Computed values

| crystal | symmetry | method | density of states within about 0.2 eV of the Fermi level [states/eV per atom] |
|---|---|---|---|
| orthorhombic tantalum boride Ta3B4 | Immm | r²SCAN+rVV10 | 0.250 |